Calculated properties

beta-Zr in Im-3m was studied in r²SCAN, where its ΔHf equals 0.1 eV atom⁻¹. Within r2SCANh, the barium zirconium titanium oxide Ba8ZrTi7O24 in I4mm is found to have a ΔHf of -3.5 eV atom⁻¹. Cu2SiSeS2 in Imm2 was studied in r²SCAN, where its ΔHf equals -0.5 eV atom⁻¹. Within r2SCAN+rVV10, the lithium beryllium chloride Li4BeCl6 in Cc is found to have a ΔHf of -2.0 eV atom⁻¹. the indium molybdenum selenide InMo3Se3 in P63/m was studied in r2SCAN+rVV10, where its ΔHf equals -0.5 eV atom⁻¹. MnNi4Al3 in Im-3m was studied in r²SCAN, where its ΔHf equals -0.6 eV atom⁻¹. Within r2SCAN+rVV10, 15R-ZnS in R3m is found to have a ΔHf of -1.0 eV atom⁻¹. In the lab, ZnS (β, F-43m) shows a formation enthalpy of -203 kJ/mol, or -1.05 eV/atom. Within r²SCAN, TmZnAsO in P4/nmm is found to have a ΔHf of -2.1 eV atom⁻¹. intermetallic BaPd2Sn in Pmmn was studied in r²SCAN, where its ΔHf equals -0.8 eV atom⁻¹. the zirconium nickel arsenide Zr3Ni4As4 in Immm was studied in r²SCAN, where its ΔHf equals -0.8 eV atom⁻¹. the yttrium titanium oxide Y2Ti3O9 in Pnma was studied in r2SCAN+rVV10, where its ΔHf equals -3.6 eV atom⁻¹. Within r2SCAN+rVV10, ordered Ba0.2Sr0.8O in R-3m is found to have a ΔHf of -3.0 eV atom⁻¹. Within r²SCAN, ordered MgTe0.25Se0.75 in Pmn21 is found to have a ΔHf of -1.4 eV atom⁻¹. the samarium scandium oxide SmScO3 in Pnma was studied in r²SCAN, where its ΔHf equals -3.8 eV atom⁻¹. Within r²SCAN, the neodymium iron oxide Nd3FeO6 in Cmc21 is found to have a ΔHf of -3.2 eV atom⁻¹. Within HSE06+D3, ordered Bi2Te1.5Se1.5 in R3m is found to have a ΔHf of -0.4 eV atom⁻¹. intermetallic YPt7Al2 in I4/mmm was studied in r2SCAN+rVV10, where its ΔHf equals -0.9 eV atom⁻¹. Within r2SCAN+rVV10, intermetallic Sr2Pd3Bi5 in Ibam is found to have a ΔHf of -0.5 eV atom⁻¹. intermetallic Sc5Pd2 in C2/c was studied in r²SCAN, where its ΔHf equals -0.5 eV atom⁻¹. Within r2SCAN+rVV10, the tin selenide SnSe2 in R-3m is found to have a ΔHf of -0.4 eV atom⁻¹. As measured, SnSe2 (P-3m1) has a formation enthalpy of -124.7 kJ/mol (298 K). Within r²SCAN, the palladium gallium silicide Pd14GaSi in P4/mmm is found to have a ΔHf of -0.2 eV atom⁻¹. Within r²SCAN, Sc2PS in R-3m is found to have a ΔHf of -2.0 eV atom⁻¹. intermetallic Ni5Ru2 in C2/c was studied in r²SCAN, where its ΔHf equals 0.1 eV atom⁻¹. Zr4C3O in C2/m was studied in r²SCAN, where its ΔHf equals -1.5 eV atom⁻¹. Within rev-vdW-DF2, SrCu4As2 in R-3m is found to have a ΔHf of -0.4 eV atom⁻¹. Within r²SCAN, the chromium tantalum oxide CrTaO4 in I41md is found to have a ΔHf of -2.8 eV atom⁻¹. Mg4Ag5In in P4/mmm was studied in r²SCAN, where its ΔHf equals -0.2 eV atom⁻¹. Within HSE, the lithium copper fluoride LiCuF2 in R-3m is found to have a ΔHf of -2.2 eV atom⁻¹. Ge2Te3 in C2/m was studied in r²SCAN, where its ΔHf equals 0.0 eV atom⁻¹. Within vdW-DF-cx, GeAs2Se4 in R-3m is found to have a ΔHf of -0.2 eV atom⁻¹. Within r2SCAN+U, ScMo2O6 in P21 is found to have a ΔHf of -2.5 eV atom⁻¹. Within r²SCAN, intermetallic Sc2Mg3Ag3 in P4/mmm is found to have a ΔHf of -0.2 eV atom⁻¹.